[r2SCAN + T-matrix and Boltzmann transport] Al1 N1, Zn interstitial (Zn_i), charge +2, defect conc. 1E20 cm-3, w/o free-carrier scattering (remark: this method missed its lab check on dopants that give free carriers; the defect's scattering is probably a little low): ⟨τph-def⁻¹⟩ at 2 THz (IFC perturbation only) = 0.32 ns⁻¹, ⟨τph-def⁻¹⟩ at 3 THz (IFC perturbation only) = 2.7 ns⁻¹, ⟨τph-def⁻¹⟩ at 4 THz (IFC perturbation only) = 22 ns⁻¹, ⟨τph-def⁻¹⟩ at 6 THz (IFC perturbation only) = 78 ns⁻¹, ⟨τph-def⁻¹⟩ at 8 THz (IFC perturbation only) = 140 ns⁻¹, ⟨τph-def⁻¹⟩ at 12 THz (IFC perturbation only) = 190 ns⁻¹
[ωB97M(2)//PBE0-D3(BJ)] the gas-phase reaction ZnF2 + H2O → ZnF(OH) + HF (remark: not checked against measurements; the saddle lies below the separated products; the reactants first form a complex; the barrier from the reactants' complex may be much higher): enthalpy of activation at 298 K (one step, relative to separated reactants) = -12.0 kJ/mol
[r2SCAN+rVV10] extra H atom at an interstitial site inside free-standing monolayer InSe (remark: not checked against measurements): neutral defect formation energy referenced to H2 gas = 1.51 eV
[DFT-PBEsol] Ga1 N1 (space group P63mc), wurtzite phase, tensile loading in the [2-1-10] direction under 8 GPa constant confining pressure, remaining stresses relaxed, stress and strain measured from the hydrostatically compressed state (remark: not checked against measurements): ideal strength in tension (first peak of the true stress vs. strain curve) = 36.2 GPa, engineering tensile strain at peak stress = 21.3 %